First-principles data

Calculations on orthorhombic AgCNS ((001) plane strained biaxially by -3%, remaining dimensions unchanged) with DFT-PBEsol yield a static dielectric constant κ of 7.2.
Calculations on LaY2LuO6 (P3m1) with DFT-r2SCAN yield a static dielectric constant κ of 21.2.
Calculations on Rb₂Li₂ThO₄ (C2/m, no. 12) with DFT-PBEsol yield a static dielectric constant κ of 10.9.
With DFT-PBEsol, we obtain for LiSr₂AuO₄ (P4/mmm, no. 123) a static dielectric constant κ of 13.9.
Calculations on Na₃HF₂ (Immm, no. 71) (+0.8% strain applied along the [001] axis) with DFT-PBEsol yield a static dielectric constant κ of 6.5.
Calculations on CsClF₆ (R3̄, no. 148) ((0001) in-plane biaxial strain of -1.6%) with r2SCAN+D3(BJ)-ATM yield a static dielectric constant κ of 8.2.
Calculations on LuScAu2O6 (P2/m) with DFT-r2SCAN (remark: doubtful) yield a static dielectric constant κ of 18.7.
Calculations on BeAg₂GeS₄ (I4̄, no. 82) with DFT-PBEsol yield a static dielectric constant κ of 10.2.
Calculations on NaLiSrSiO4 (I-4) (-1% biaxial strain in the (001) plane) with DFT-PBEsol yield a static dielectric constant κ of 10.2.
Calculations on CaSO₂ (Aea2, no. 41) with DFT-r2SCAN yield a static dielectric constant κ of 10.4.
Calculations on Mg2CdSe3 (Cc) with DFT-PBEsol yield a static dielectric constant κ of 8.2.
Calculations on Cs3LaIn2S6 (Cm) with DFT-r2SCAN yield a static dielectric constant κ of 14.1.
With DFT-PBEsol, we obtain for YLuV2O8 (I-4) a static dielectric constant κ of 16.7.
With DFT-r2SCAN, we obtain for Mg₂ZnCdTe₄ (Pm, no. 6) a static dielectric constant κ of 8.8.
With DFT-r2SCAN, we obtain for MgGaAlSe₂Te₂ (C2, no. 5) a static dielectric constant κ of 8.9.
Calculations on NaHgSbSe₄ (I4̄, no. 82) (fixed NaHgSbS₄ cell) with DFT-PBEsol (remark: doubtful) yield a static dielectric constant κ of 13.5.